Calculated properties

With r²SCAN, we obtain for an O interstitial (O_i) in α-quartz SiO2 (charge -2, atom: Si with 5 O at 1.67 to 1.76 Å and 1 Si at 2.58 Å, 1.7 Å from the defect) a ground-state Bader charge of Si of 3.22 e and a Bader charge difference Δq of Si (defective minus pristine crystal) of -0.01 e.
With r²SCAN on r²SCAN+rVV10 geometries, we obtain for a surface Si atom (bonded to 3 Si, and to Zr of the adsorbate; level with the adsorbate-free surface's top heavy atom) beside the adsorbed product of the step Si-H* + ZrCl4 → Si-ZrCl3* + HCl on Si(100)-(2×1):H with H–Si–Si–H dimers (areal coverage of 0.85 per square nanometer) (remark: the product may have lower forms) a Bader charge on Si in the ground state of -0.31 e and a Si Bader charge (core-hole state, incl. hole charge) of -1.41 e.